Calculated properties

| formula | space group | case | theory | result |
|---|---|---|---|---|
| SrSi2 | P4332 | (210) surface, ending in Si over Si and Si | r2SCAN meta-GGA | outward shift δz of outer Si atoms with respect to mid-slab -0.16 Å |
| (110)-oriented W₃P surface | I4̄2m, tetragonal | top layer W, then 2 W | r2SCAN meta-GGA | outward shift δz of outer W atoms with respect to mid-slab -0.36 Å |
| (112̄0)-oriented Sr₃LaRhO₆ surface | R3̄c, rhombohedral | top layer 2 Sr, then 2 O | r2SCAN meta-GGA | outward shift δz of outer Sr atoms with respect to mid-slab -0.23 Å |
| EuF2 | Fm-3m | (110) surface, ending in half a plane of EuF2 over EuF2 | r2SCAN meta-GGA | outward shift δz of outer Eu atoms with respect to mid-slab -0.16 Å; outward shift δz of outer F atoms with respect to mid-slab -0.13 Å |
| orthorhombic BaF2 | Pnma | (100) surface, ending in F over F and 2 Ba | r2SCAN meta-GGA | outward shift δz of outer F atoms with respect to mid-slab -0.43 Å |
| (010)-oriented HfTiN surface | Cmmm, orthorhombic | top layer Hf, then Ti₂N₂ | r2SCAN meta-GGA | outward shift δz of outer Hf atoms with respect to mid-slab -0.15 Å |
| (010)-oriented K₂Mn(SO₄)₂·2H₂O surface | P1̄, triclinic | top layer H, then O | r2SCAN+U | outward shift δz of outer H atoms with respect to mid-slab -0.41 Å |
| ZrGa2 | Cmmm | (010) surface, ending in Ga over Zr | r2SCAN meta-GGA | outward shift δz of outer Ga atoms with respect to mid-slab -0.12 Å |